Computed values

Q: What does DD-PBE0 give for diffusion of the B interstitial or interstitialcy along the Σ5 (310)[001] symmetric tilt grain boundary in diamond-cubic Si (charge 0) (remark: not checked against measurements; a filled level lies in the conduction band, so the defect's own charge may not be the cell's; its electronic state is unsure)?
A: The segregation energy from the same defect in bulk Si (negative if bound) is -0.96 eV.